Calculated properties

Calculations on Si–H bond cleavage in Si(SiH₃)₃-H (Si cluster model) by H2O in aqueous solution (adduct-free direct route in pure H₂O, 2 explicit waters in addition to the reactants) with PBE0-D3(BJ)/SMD//B3LYP-D4 (remark: this method missed its lab check; the change with temperature is unreliable) yield a common logarithm of the transition-state theory (TST) rate per bond per second in pure water at 80 °C of -9.6 and a common logarithm of the transition-state theory (TST) rate per bond per second in pure water at 160 °C of -7.1.

With PBE0-D3(BJ)/SMD//B3LYP-D4, we obtain for the Ge-O hydrolysis step in acidic wet etching of GeO₂ (modeled by the Ge(OH)₃-OGe(OH)₃ cluster) with aqueous H₃O⁺ (explicit solvation by 6 further H2O, 1 mol dm⁻³ etchant, by an associative mechanism) (remark: this method missed its lab check; the change with temperature is unreliable; probably too high, as the hydronium must stay beside the bond) a log10(k_Eyring/s⁻¹) per bond at 80 °C with 1 mol/L etchant of 4.8 and a log10(k_Eyring/s⁻¹) per bond at 160 °C with 1 mol/L etchant of 4.0.

With PBE0-D3(BJ)/SMD//B3LYP-D4, we obtain for the aqueous cleavage of the Si-O bond of Si(CH3)2-O in the ring Si(CH3)2O(SiH2O)3 (a cluster model of a low-k organosilicate) by acid hydrolysis with H3O⁺ (3 further explicit waters, etchant at 1 mol/L, associative path) (remark: this method missed its lab check; the change with temperature is unreliable; probably too high, as the hydronium must stay beside the bond) a log10(k_Eyring/s⁻¹) per bond at 80 °C with 1 mol/L etchant of -4.0 and a log10(k_Eyring/s⁻¹) per bond at 160 °C with 1 mol/L etchant of -2.6.

Calculations on the wet-etch step in which OH⁻, with N(CH₃)₄⁺ present, breaks the Si-Si bond of Si(OH)₂-Si on an edge of a ten-atom silicon cluster terminated by H (cluster model of the (100) Si face), in aqueous solution (3 additional explicit water molecules, 1 M preassociated etchant, associative pathway) with ωB97M-V/C-PCM//B3LYP-D4 (remark: this method missed its lab check; the change with temperature is unreliable) yield a log10 of the pseudo-first-order Eyring rate constant per bond in s⁻¹ at 80 °C and 1 mol/L preassociated etchant of 4.1.